Simulation summary

Compound, Space group, Case, Theory, Theoretical lowest direct bandgap [eV], experiment
MgO2Zn, -, "thin (001)-oriented layer, thickness of about 11 Å, with substitution of the outermost Zn by Hg", HSE06, 2.785, -
SSeTi, #186, "2D sheet, 2 monolayers", PBE, 0.665, -
zinc blende AlP(1 1 0) surface, -, 5.8 Å thick, rSCAN, 0.761, "bulk AlP (zincblende, F-43m): smallest direct gap 3.63 eV (4 K, optical)"
AlAs, -, "thin (110)-oriented layer, thickness of about 14 Å, with substitution of the outermost As by Sb", PBE, 0.988, -
Ba2S3(1 1 0) surface, #109, 8.3 Å thick, PBEsol, 2.101, -
Sb4Se3Te3, #12, "2D sheet, 2 monolayers", HSE06@PBE, 0.606, -
Al2GaP3, -, "thin (010)-oriented layer, thickness ≈ 12 Å, indexed as {110} in the underlying cubic cell, Sb substituted for the outermost P", HSE06@PBE, 1.055, -
Ga2Al2GeO8, C2/m, -, WC, 2.952, -